Calculated properties

| compound | space group | system | theory | remark | result |
|---|---|---|---|---|---|
| Sr2Mn2SnO8 (strontium manganese tin oxide) | C2/m | (110) surface plane, 5.2 Å film | DFT (r2SCAN) | - | ionization potential 4.61 eV |
| YCoGa intermetallic | P31m | Al_Ga, 1 in 9 | DFT (PBEsol) | doubtful: the cells may differ in a second way, such as a distortion that only some of them made, so their differences needn't come from the stated change | substitution energy E_sub 0.03 eV |
| O2Si | C2/c | Cu_Si (site 1 of 2), 1 in 12 | r²SCAN+D3(BJ) | - | substitution energy E_sub 10.94 eV |
| Hf5N4 (hafnium nitride) | I4/m | (100) surface plane, 10.6 Å film | DFT (r2SCAN) | - | density of states N(E) averaged over approximately E_F ± 0.2 eV 0.474 states/eV per atom |
| HgSTeZn | P2 | As_Te (next to 1 Hg and 3 Zn), 1 in 6 | r²SCAN+D3(BJ) | - | substitution energy E_sub 1.12 eV |
| Mg2PdSn2 intermetallic | I41/amd | (001) surface plane, 9.8 Å film | DFT (r2SCAN) | - | specific surface energy 0.77 J/m^2 |
| MoS3SeV | Cm | - | rVV10 | - | formation energy -0.87 eV atom⁻¹ |
| C2TeY4 | R-3m | - | r²SCAN+SOC | doubtful: it includes the strain energy of another functional's geometry | formation energy -0.80 eV atom⁻¹ |
| FePtNi | C2 | (001) surface, 10.6 Å film | DFT (r2SCAN) | - | specific surface energy 1.89 J/m^2 |
| CaClFeO2 | C2/m | Ag_Ca, 1 in 6 | DFT (r2SCAN) | not the ground state | theoretical largest spacing between adjacent energy levels near the Fermi level 0.382 eV; theoretical occupied-unoccupied gap 0.382 eV |
| Ti3FeRh2 intermetallic | P4/mmm | (110) surface plane, 4.1 Å film | DFT (LDA) | doubtful | density of states N(E) averaged over approximately E_F ± 0.2 eV 0.832 states/eV per atom |
| LaPdCuGa intermetallic | R3m | (11-20) surface plane, 6.5 Å film | hybrid DFT (HSE06) | - | density of states N(E) averaged over approximately E_F ± 0.2 eV 0.449 states/eV per atom |
| ZrRhZnIn intermetallic | F-43m | (110) surface plane, 9.1 Å film | hybrid DFT (HSE06) | - | E_vac − E_F 4.17 eV |
| Nb2CSTe | P3m1 | - | HSE06+D3(BJ) | - | theoretical VBM–CBM gap 0.00 eV |
| CdZn2S3 (cadmium zinc sulfide) | P31m | (10-10) surface plane, 11.7 Å film | hybrid DFT (HSE06) | - | theoretical direct band gap 3.146 eV |
| CGe3Si4 | P-4m2 | Vac_C^{0}, 64-atom cell, from the pure elements | hybrid DFT (HSE06) | doubtful: it includes the strain energy of another functional's geometry | E_f 0.41 eV |
| MoReSe4 | Pmmn | - | rVV10 | - | frequency of the lowest Γ-point optical mode (negative values denote imaginary frequencies) 21.71 cm-1 |
| Ti2Pd3Au4 | C2/m | - | hybrid DFT (HSE06) | - | density of states N(E) averaged over approximately E_F ± 0.4 eV 0.328 states/eV per atom |
| Ti6CN3 | P21/m | (001) surface, 8.3 Å film | hybrid DFT (HSE06) | - | E_vac − E_F 3.47 eV |
| ScZrTiAl intermetallic | P4/nmm | (100) surface plane, 8.3 Å film | DFT (PBEsol) | - | density of states N(E) averaged over approximately E_F ± 0.2 eV 1.315 states/eV per atom |
| La2Pt6Zn intermetallic | P-3m1 | - | BEEF-vdW | - | density of states N(E) averaged over approximately E_F ± 0.2 eV 0.342 states/eV per atom |
| O8SiSrV2 | P-3 | (10-10) surface plane, 9.2 Å film | hybrid DFT (HSE06) | - | theoretical direct band gap 4.610 eV |
| SrCa3Ag4 intermetallic | Pmm2 | Vac_Ag^{0} (next to 2 Ag, 5 Ca and 2 Sr), 32-atom cell | r²SCAN+SOC | - | density of states N(E) averaged over approximately E_F ± 0.4 eV 0.559 states/eV per atom |
| Ti2CuAl3 intermetallic | P63/mmc | - | DFT (r2SCAN) | doubtful | elastic tensor component C44 88.62 GPa; max. Γ phonon freq. (computed cell) 525.2 cm-1; Poisson's ratio (Voigt–Reuss–Hill average) 0.202; polycrystalline longitudinal elastic wave velocity v_l 7.580 km s⁻¹; transverse acoustic velocity v_T in polycrystalline form 4.634 km s⁻¹; Debye temperature from elastic constants 616.4 K |